Calculated properties

With DFT (r2SCAN), we obtain for SrMgPtZn₂ (Imm2) a DOS at EF with SOC of 0.42 per eV per atom.

Calculations on Y₂PtSi (P2₁/m) with DFT (r2SCAN) yield a DOS at EF with SOC of 0.27 per eV per atom and an atomization energy per atom with SOC of 5.61 eV atom⁻¹.

Calculations on Th₄GeAsS₂ (P2/m) with r²SCAN+rVV10 yield a DOS at EF with SOC of 0.58 per eV per atom.

With r²SCAN+rVV10, we obtain for Y₄CTe₃ (Cmmm) a DOS at EF with SOC of 0.32 per eV per atom.